First-principles data

trigonal Hf4Bi2SbP in P-3m1, No. 164; r2SCAN; plasma frequency 2.39 eV; rms Fermi velocity 4.32 ×10⁵ m/s; resistivity times mean free path 40.3 ×10⁻¹⁶ Ω m²; lowest plasma frequency 2.10 eV; highest plasma frequency 2.52 eV; resistivity times mean free path along best axis 36.4 ×10⁻¹⁶ Ω m²
orthorhombic NbNiPd in Pmmn, No. 59; r2SCAN; plasma frequency 5.26 eV; rms Fermi velocity 4.96 ×10⁵ m/s; resistivity times mean free path 9.33 ×10⁻¹⁶ Ω m²; lowest plasma frequency 3.47 eV; highest plasma frequency 6.28 eV; resistivity times mean free path along best axis 6.46 ×10⁻¹⁶ Ω m²
tetragonal Zr5Mn4Ni in P4/mmm, No. 123; r2SCAN; plasma frequency 3.22 eV; rms Fermi velocity 3.19 ×10⁵ m/s; resistivity times mean free path 16.6 ×10⁻¹⁶ Ω m²; lowest plasma frequency 1.72 eV; highest plasma frequency 3.76 eV; resistivity times mean free path along best axis 12.3 ×10⁻¹⁶ Ω m²
Hf3MoAl8 in R3m; r2SCAN; plasma frequency 3.17 eV; rms Fermi velocity 4.16 ×10⁵ m/s; resistivity times mean free path 21.8 ×10⁻¹⁶ Ω m²; lowest plasma frequency 3.09 eV; highest plasma frequency 3.33 eV; resistivity times mean free path along best axis 20.6 ×10⁻¹⁶ Ω m²
Heusler ScPd2Sn in Fm-3m; r2SCAN; plasma frequency 4.54 eV; rms Fermi velocity 5.67 ×10⁵ m/s; resistivity times mean free path 13.9 ×10⁻¹⁶ Ω m²
orthorhombic La3Ni2Zn9 in Immm, No. 71; r2SCAN; plasma frequency 3.35 eV; rms Fermi velocity 3.82 ×10⁵ m/s; resistivity times mean free path 18.3 ×10⁻¹⁶ Ω m²; lowest plasma frequency 2.78 eV; highest plasma frequency 3.99 eV; resistivity times mean free path along best axis 13.9 ×10⁻¹⁶ Ω m²
trigonal Hf4CNS2 in P-3m1, No. 164; r2SCAN; plasma frequency 4.51 eV; rms Fermi velocity 5.88 ×10⁵ m/s; resistivity times mean free path 15.1 ×10⁻¹⁶ Ω m²; lowest plasma frequency 3.18 eV; highest plasma frequency 5.05 eV; resistivity times mean free path along best axis 12.2 ×10⁻¹⁶ Ω m²
tetragonal Nb6MoNi in I4/mmm, No. 139; r2SCAN; plasma frequency 4.60 eV; rms Fermi velocity 4.52 ×10⁵ m/s; resistivity times mean free path 11.6 ×10⁻¹⁶ Ω m²; lowest plasma frequency 3.80 eV; highest plasma frequency 4.96 eV; resistivity times mean free path along best axis 10.2 ×10⁻¹⁶ Ω m²